GdBi (Fm-3m), +0.8% biaxial strain in the (111) plane; PET-OMat-S (machine-learned potential); energy relative to the unstrained cell 0.652 meV/atom; mean in-plane stress, positive in tension 0.422 GPa
ReTe2 (Pa-3); SevenNet-0 (machine-learned potential) (remark: doubtful: it includes the strain energy of another functional's geometry); formation energy 0.13 eV/atom
PBr$_{3}$ (#173), -1% biaxial strain in the (0001) plane; rev-vdW-DF2; theoretical band gap 2.74 eV
SnTiS$_{3}$Se (#156), at 6 GPa; LDA; density of states within about 0.2 eV of the Fermi level 0.455 states/eV per atom
Ruddlesden-Popper Sr$_{2}$SnO$_{4}$ (#139), +2% biaxial strain in the (001) plane, other dimensions held; rigid-ion Morse (force field); energy relative to the unstrained cell 9.417 meV/atom; mean in-plane stress, positive in tension 4.736 GPa
anti-K2NiF4-type Sr$_{4}$P$_{2}$O, +4.5% biaxial strain in the (001) plane; PBE+D3; electron effective mass 0.28 m_e
Pb2HfZrO6 (Pmm2); MACE-MPA-0 (machine-learned potential); formation energy -2.65 eV/atom
Li$_{6}$SbBi (#166), -0.5% biaxial strain in the (0001) plane; GGA-PBEsol; hole mass (harmonic mean over directions) 0.224 m_e; energy relative to the unstrained cell 0.415 meV/atom; mean in-plane stress, positive in tension -0.490 GPa